Calculated properties

the sublimation Dy2(C7H11O4)6(s) → Dy2(C7H11O4)6(g) (C7H11O4 has SMILES CCOC(=O)C=C([O-])OCC), molecular crystal, space group P-1, 2 formula units per primitive cell by rev-vdW-DF2 (remark: this method missed its lab check on differences between like compounds; a free molecule wasn't fully relaxed; this functional's sublimation energies depend on the pseudopotentials) => vibrationless sublimation energy Δ_subE at 0 K 254.4 kJ/mol, ΔH_sub(298 K) estimated as ΔE_static − 2RT 249.4 kJ/mol, E(unrelaxed isolated molecule) − E(crystal per molecule) 285.1 kJ/mol, ΔE_intra (crystal conformation → relaxed gas-phase conformation) -30.7 kJ/mol
gaseous Mo(C2Me2)(CO)5⁺, doublet, cation of: (2-butyne)pentacarbonylmolybdenum by ωB97X-D3(BJ) => Hirshfeld atomic charge of Mo 0.34 e, Hirshfeld charge on the 2-butyne ligand 0.16 e, minimum Hirshfeld fragment charge of one carbonyl ligand 0.07 e, max. signed Hirshfeld charge on one CO ligand 0.14 e, Hirshfeld atomic spin population of molybdenum 0.56, Hirshfeld spin population on the 2-butyne ligand 0.19
Hf₀.₅Zr₀.₅O₂ in the polar orthorhombic Pca2_1 structure with Al replacing 3.12% and Gd replacing 3.12% of the cations, charge-balanced by vacancies on 1.56% of the O sites, 0 GPa, Hf₁₅Zr₁₅AlGdO₆₃ quasirandom supercell, single configuration, single domain, 1-axis on the long axis, 3-axis on the polarization vector as defined from cubic fluorite by HSE06 (remark: not checked against measurements) => elastic stiffness constant C44 84 GPa, elastic stiffness constant C55 68 GPa, elastic stiffness constant C66 110 GPa
low-cristobalite SiO₂ (101) facet terminated by single silanols at 4.9/nm², N atom (in C4H12NO3Si; bonded to 2 C and Si; accepting an H bond from O) of the adsorbed product of the step O-SiH2(NEt2)* + O3 → O-SiH(NEt2)(OOOH)* (earlier: SiH2(NEt2)2 binds at O-H and loses NEt2 as HNEt2), coverage 0.61 × 10¹⁴ cm⁻² by r2SCAN ΔSCF on r2SCAN+rVV10 geometries (remark: its lab check passed, but had no case like this; the product may have lower forms) => N 1s BE (vs. E_vac of the adsorbate-free surface, one-point calibration to experiment) 404.36 eV
molybdenum (Mo) [Im-3m], interstitial-interstitial B–N complex, 108-site cell, pair separation 1.56 Å, 3 common host neighbours, B with 6 and N with 4 Mo neighbours by r²SCAN (remark: not checked against measurements; the interaction reaches far, so further shells and periodic images may matter) => binding energy (positive for attraction) -0.714 eV
Pca2₁ Hf₀.₅Zr₀.₅O₂ with La on 6.25% and Ta on 6.25% of the cation sites, (001) film with ε_xx = ε_yy = +2% in the film plane, one Hf₁₄Zr₁₄La₂Ta₂O₆₄ SQS supercell, homogeneous reversal, former spacer layers carrying the polarization afterwards and former polar layers acting as spacers by HSE06 on r2SCAN+rVV10 geometries => calculated E_gap (at the transition state) 5.43 eV
monoclinic HfO2 [P21/c], W on Hf's site next to Zr on Hf's site, charge 0, spin 1, about C1 symmetry, nucleus: Hf with 7 O at 2.05 to 2.24 Å, 3.42 Å from the atom with the most spin by DD-PBE0 on HSE06 geometries (remark: hardly checked against measurements for such a metal; the isotropic part lacks core polarization) => ¹⁷⁷Hf Fermi contact hyperfine interaction 5.33 MHz, axial part (A∥ − A_iso)/2 of the ¹⁷⁷Hf hyperfine tensor 0.20 MHz
zinc oxide (ZnO), V_Zn-N_O associate, total magnetic moment 0 μB for q = +3 and 1 μB for q = +2, metastable configuration at q = +2 by DD-r2SCAN (remark: it has rearranged away from the named sites; the same atoms are lower as another defect; one charge is never the lowest (negative U); from an extrapolated curve; such values missed their lab check) => relaxation energy in charge state +2, from the equilibrium geometry of charge state +3 1.63 eV, mean number of phonons emitted (Huang–Rhys factor) on relaxing in charge state +2 from the charge +3 geometry 50
A-lanthanum oxide, point defect Co_La, charge +1, spin 5/2, about C3v symmetry, nucleus: Co with 4 O at 1.79 to 1.84 Å, part of the defect and with the most spin by HSE06 => net spin within the atom's Voronoi cell 3.239 electrons, s-projected spin magnetization within the atom's PAW sphere -0.009 electrons, l = 1 component of the spin population in the atom's PAW sphere 0.069 electrons, d-projected spin magnetization within the atom's PAW sphere 3.129 electrons
otherwise H-covered Si(111), band of the Ge-H stretch of GeH bonded to three Si (one mode per cell) at the reacting site before the step Cl* + H* → HCl(g) (at two neighbouring top atoms (Ge-Cl and Ge-H)), 1.2 nm² cell by r2SCAN+rVV10 (remark: not checked against measurements) => surface-normal component of the infrared intensity per cell 16 km/mol
bare Ir(111), band of the C-H stretch of CH bonded to two C and Ir (the lower in wavenumber of 2 such; one mode per cell) at the reacting site after the step RuCp2 → Ru(C5H5)* + C5H5*, 1.0 nm² cell by GGA-PBEsol (remark: not checked against measurements; the product may have lower forms) => surface-normal component of the infrared intensity per cell 0.5 km/mol
O substituting for S near the interface of amorphous HfO₂ on single-layer MoS₂, interface 1, 2.1 Å into the single-layer MoS₂, bonded to 3 Mo by TASK (remark: one site in one model; shallow levels aren't counted) => stable net charge for a Fermi energy anywhere between the band edges of the MoS₂ monolayer 0.00 e
reaction CO* → C* + O* on Si-terminated TaSi2(10-12) precovered with 5.9 O per nm², in-plane cell area 1.53 nm² by r2SCAN+rVV10//rev-vdW-DF2 (remark: the same calculation in rev-vdW-DF2 missed its lab check on clean surfaces' barriers; the surface itself rearranges; the barrier may be too high, as the path starts above the reactants' lowest state) => activation energy (E_a) relative to the adsorbed reactant state 1.37 eV, reverse activation energy relative to the separately adsorbed products 3.25 eV
amorphous In-Ga mixed oxide with a molar In-to-Ga ratio of 1:5, O atom (bonded to 1 In and 2 Ga; 3.65 Å from the defect) at an O vacancy holding one H (charge -1; as H on metal; the missing O was bonded to 4 Ga; nearest metals Ga at 1.4 Å, Ga at 1.8 Å, Ga at 2.3 Å, Ga at 2.5 Å and Ga at 3.3 Å) by r²SCAN (remark: not checked against measurements; a learned potential made the glass; it may ionize in a larger cell; metals trap two of the electrons, and in HSE06 such forms are almost never as stable as charge +1; without the cell's charged background, about 0.2 eV higher per unit of positive charge; with the core hole its sign may differ) => initial-state O 1s core-level binding energy shift relative to the O average in the defect-free film -0.36 eV, defect-induced initial-state shift in the O 1s binding energy of the same atom -0.26 eV
interstitial Zn in amorphous ZrSiO₄, q = +2, cell-to-cell mean by r²SCAN (remark: not checked against measurements; a learned potential made the glass) => migration barrier over 10 Å from the lowest-energy site 1.73 eV
polar o-Hf₀.₅Zr₀.₅O₂ with 6.25% of the cations replaced by Er and 1.56% of the O sites left vacant as compensation, epitaxially strained to the (001) plane of the polar phase at 0% biaxial strain, in its own lowest-energy orientation, single Hf₁₅Zr₁₅Er₂O₆₃ SQS by GGA-PBEsol (remark: not checked against measurements) => energy difference from the polar Pca2_1 film, E − E_film(Pca2_1) 0.0 meV per formula unit
magnesium oxide (MgO), Sc_Mg-F_O associate, charge 0, spin 1, about Cs symmetry, nucleus: O with 6 Mg at 2.10 to 2.13 Å, 4.56 Å from the atom with the most spin, mean of 2 alike by r2SCAN on HSE06 geometries (remark: the ground state is unsure) => ¹⁷O C_Q 0.36 MHz, net spin within the atom's Voronoi cell 0.010 electrons
Hf [P63/mmc], Pd migration by the interstitial mechanism by r²SCAN => magnetic moment of Pd at the transition state 0 Bohr magnetons, V_rel (saddle point) 22.7 Å^3, d_min(Pd-Hf) at the TS 2.43 Å
cleavage of the Si–N bond of the silicon nitride cluster model Si(NH₂)₃-NH₂ by HF in aqueous solution, 4 additional explicit water molecules, 1 M etchant, associative mechanism by ωB97M-V/C-PCM//B3LYP-D4 (remark: this method missed its lab check; ωB97M-V's Si-N barriers are far below those from measured etch rates) => activation free energy at 25 °C (largest rise from the reactants or any earlier minimum) 23.1 kJ/mol, common logarithm of the transition-state theory (TST) rate per bond per second in 1 molar etchant at 25 °C 8.7
the reaction Al(N(CH3)2)(dmap)* → Al(dmap)* + N(CH3)2* on Al/Cu-terminated η2-CuAl(001) (axes b < c < a), dmap: 1-dimethylamino-2-propoxide by rev-vdW-DF2 => d(Al–N) at the transition state for the bond being cleaved 3.21 Å, magnitude of the imaginary frequency at the transition state in the rigid-slab approximation 117 cm⁻¹, transition-state net Bader charge of the adsorbate -0.97 e, ZPVE correction to the forward barrier height -0.07 eV
SiHCl₃* → SiCl₃* + H*, Ni/Si-terminated NiSi(111), 1.9 Me-amd nm⁻² precoverage, 1.54 nm² cell, Me-amd: N,N'-dimethylacetamidinate by harmonic transition-state theory on optB88-vdW//rev-vdW-DF2 (remark: the same calculation in rev-vdW-DF2 missed its lab check on clean surfaces' barriers; the layer rearranges into a higher form than its reference, and a lower one may exist; the search may have missed a lower arrangement of the layer; any barrier to entering the layer is left out; may be too fast, as any rise to the separated fragments isn't counted) => base-10 logarithm of the reaction probability per incident gas molecule at 300 °C, if not blocked by the layer -2.4
gaseous Bi(NH2)2, name: diamidobismuth by binary-encounter-Bethe (BEB) theory on G0W0 levels//ωB97X-D3(BJ) (remark: not checked against measurements) => energy of the electron-impact ionisation cross-section maximum 64 eV
W2C [P-31m], Re migration by the interstitial mechanism by PBEsol on r2SCAN geometries (remark: not checked against measurements) => E_m in the (001) plane 0.61 eV, migration energy for three-dimensional diffusion 1.66 eV, highest saddle-point energy along the Re diffusion path relative to bulk Re 6.80 eV
amorphous multicomponent oxide with In, Ga and Zn cations in a mole ratio of 1:3:2, O atom (bonded to 2 Ga and 2 Zn; 2.67 Å from the defect) at interstitial H (charge -1; as H on metal; nearest metals In at 1.9 Å, Ga at 1.9 Å, Zn at 2.0 Å, Ga at 3.1 Å and Ga at 3.3 Å) by HSE06 on r2SCAN geometries (remark: such values missed their lab check; a learned potential made the glass; usually not the lowest form at this charge) => electric quadrupole coupling constant C_Q of the O-17 nucleus -2.56 MHz